DFT results

When a cubic Ag1 Mg2 Zn1(110) slab [Fm-3m] (11.7 Å film) is calculated with DFT-PBE (remark: doubtful), the density of states within about 0.2 eV of the Fermi level is 0.323 states/eV per atom.

When the (0001) surface of Cs [P63/mmc] (17.6 Å film) is calculated with DFT-PBE, the density of states within about 0.2 eV of the Fermi level is 1.260 states/eV per atom.

When a monoclinic Mo3 Ta2 W2(110) slab [C2/m] (4.4 Å film) is calculated with DFT (r2SCAN), the density of states within about 0.2 eV of the Fermi level is 0.909 states/eV per atom.

When a trigonal Al2 Cu1(0001) slab [P-3m1] (12.4 Å film) is calculated with DFT-PBE, the density of states within about 0.2 eV of the Fermi level is 0.422 states/eV per atom.

When a (100) film of WMoGe2Si2 (about 8 Å thick (on the ordered crystal's own axes)) is calculated with DFT (LDA), the density of states within about 0.2 eV of the Fermi level is 0.667 states/eV per atom.

When trigonal Nb1 S2 [P-3m1] is calculated with rSCAN, the density of states within about 0.2 eV of the Fermi level is 0.522 states/eV per atom and the mean Fermi velocity is 5.009 10⁵ m/s.

When a monoclinic C6 Nb1 Ti2 W3(010) slab [C2/m] (9.2 Å film) is calculated with DFT-PBEsol, the density of states within about 0.2 eV of the Fermi level is 0.420 states/eV per atom.

We ran DFT (LDA) on CuSnO2 [P4mm] (remark: doubtful: it relaxed to a cell whose proportions differ from the given one's by over 8%) and found that its density of states within about 0.2 eV of the Fermi level is 0.468 states/eV per atom and its mean Fermi velocity is 3.320 10⁵ m/s.

We ran RPBE on HfWTe8 [P422] and found that its density of states within about 0.2 eV of the Fermi level is 0.335 states/eV per atom.

When a ZrGa2-type TiAl2(010) slab (6.1 Å film) is calculated with DFT-PBE (remark: doubtful: the k-mesh, or the interpolation on it, may be too coarse), the density of states within about 0.2 eV of the Fermi level is 0.436 states/eV per atom.

We ran rev-vdW-DF2 on a sheet of SbGaSe2Te [Cm] (2 layers) and found that its density of states within about 0.2 eV of the Fermi level is 0.165 states/eV per atom.

When orthorhombic Ni1 Pd1 Si2 [Pmm2] is calculated with DFT-PBEsol, the density of states within about 0.2 eV of the Fermi level is 0.286 states/eV per atom and the mean Fermi velocity is 6.154 10⁵ m/s.

When an orthorhombic C1 Mo2 Si1(100) slab [Pmn2_1] (8.9 Å film) is calculated with DFT (LDA), the density of states within about 0.2 eV of the Fermi level is 0.762 states/eV per atom.

When orthorhombic Hf1 N3 Ti1 Zr1 [Imm2] is calculated with DFT-PBE, the density of states within about 0.2 eV of the Fermi level is 0.396 states/eV per atom.

When an orthorhombic Cu1 Se2(100) slab [Pnnm] (7.6 Å film) is calculated with revPBE, the density of states within about 0.2 eV of the Fermi level is 0.634 states/eV per atom.

We ran rev-vdW-DF2 on a sheet of Ta2PdS6 [C2/m] (2 layers) and found that its density of states within about 0.2 eV of the Fermi level is 0.146 states/eV per atom.

We ran DFT-PBE on a rhombohedral Co1 Cu1 Si4(11-20) slab [R-3m] (3.8 Å film) (remark: doubtful) and found that its density of states within about 0.2 eV of the Fermi level is 0.386 states/eV per atom.

We ran DFT-PBEsol on a gamma′-TaCo3(111) slab (4.1 Å film) and found that its density of states within about 0.2 eV of the Fermi level is 1.852 states/eV per atom.

When MgCuSn [F-43m] is calculated with DFT (LDA), the density of states within about 0.2 eV of the Fermi level is 0.337 states/eV per atom and the mean Fermi velocity is 10.12 10⁵ m/s.

When an orthorhombic Ni1 Si2 Ti1(100) slab [Pmn2_1] (7.6 Å film) is calculated with DFT-PBEsol, the density of states within about 0.2 eV of the Fermi level is 0.465 states/eV per atom.

When CrMnTe2 [R3m] is calculated with DFT-PBEsol, the density of states within about 0.2 eV of the Fermi level is 0.469 states/eV per atom, the mean Fermi velocity is 3.696 10⁵ m/s, the spin polarisation near the Fermi level is 97.46 % and the largest spin moment on one atom is 4.901 μB.

When a rhombohedral C2 Ti1 V1(10-10) slab [R-3m] (5.2 Å film) is calculated with PW91, the density of states within about 0.2 eV of the Fermi level is 0.594 states/eV per atom.

We ran DFT-PBE on the (110) surface of HfPdBi [I4mm] (11.9 Å film) and found that its density of states within about 0.2 eV of the Fermi level is 0.721 states/eV per atom.

We ran DFT-PBE on a (001) surface slab of Sb1 Zr1 (about 8 Å thick, with As for the outermost Sb) and found that its density of states within about 0.2 eV of the Fermi level is 0.577 states/eV per atom.

When β-LiPb [Pm-3m] is calculated with DFT-PBE, the density of states within about 0.2 eV of the Fermi level is 0.341 states/eV per atom and the mean Fermi velocity is 14.00 10⁵ m/s.

We ran rev-vdW-DF2 on TiTaSi2 [R-3m] and found that its density of states within about 0.2 eV of the Fermi level is 0.618 states/eV per atom and its mean Fermi velocity is 4.017 10⁵ m/s.

When the (110) surface of FeCoNiAl [P4mm] (6.1 Å film) is calculated with DFT-PBEsol, the density of states within about 0.2 eV of the Fermi level is 0.516 states/eV per atom, the spin polarisation near the Fermi level is -26.90 % and the largest spin moment on one atom is 2.825 μB.

We ran DFT-PBEsol on tetragonal Se1 Ta2 [P4/nmm] and found that its density of states within about 0.2 eV of the Fermi level is 0.581 states/eV per atom.

When orthorhombic Ag3 Sb1 [Pmmn] is calculated with DFT-PBEsol, the density of states within about 0.2 eV of the Fermi level is 0.227 states/eV per atom.

We ran DFT (LDA) on Ti3CN2 [P-3m1] and found that its density of states within about 0.2 eV of the Fermi level is 0.367 states/eV per atom.

When the (001) surface of W2Mo [I4/mmm] (9.5 Å film) is calculated with optB88-vdW, the density of states within about 0.2 eV of the Fermi level is 1.020 states/eV per atom.

When trigonal Ni1 Pd5 [P-3m1] is calculated with DFT (LDA), the density of states within about 0.2 eV of the Fermi level is 1.934 states/eV per atom, the spin polarisation near the Fermi level is -35.82 % and the largest spin moment on one atom is 0.876 μB.